{"formula": "aqueous cleavage, by acid hydrolysis with H3O⁺, of the Ge-O bond of GeF3-OSi(OH)3 in a cluster model of germanium silicate", "case": "3 further explicit waters, etchant at 1 mol/L, associative path", "xc": "LC-ωPBE-D3(BJ)/SMD//B3LYP-D4", "remark": "this method missed its lab check", "Gibbs energy of the reactant complex relative to the separated reactants (25 °C) [kJ/mol]": 37.8, "Gibbs energy of the first transition state relative to the separated reactants (Ge-O forms and H transfer, 25 °C) [kJ/mol]": 38.0, "Gibbs energy of the first intermediate relative to the separated reactants (adduct, 25 °C) [kJ/mol]": 12.8, "Gibbs energy of the second transition state relative to the separated reactants (Ge-O forms, 25 °C) [kJ/mol]": 25.3, "Gibbs energy of the second intermediate relative to the separated reactants (adduct, 25 °C) [kJ/mol]": 0.9, "Gibbs energy of the third intermediate relative to the separated reactants (adduct, 25 °C) [kJ/mol]": 0.0}
{"formula": "Si(001)/SiO2 system", "case": "Si dangling bond (backed by three Si, a centre of the Pb family) near the interface, 0.9 Å into the Si from interface 1, total charge -1, reaction: Si-H + H in a bond of the channel → bare Si + H2", "xc": "r2SCAN", "remark": "one path at one site in one model; the bonds that change differ from those named; the reactants have a lower arrangement; the same calculation in HSE06 missed its lab check", "energy of the initial state relative to the neutral dangling bond alone, H2 in the gas and an electron at the conduction edge of Si [eV]": 0.19}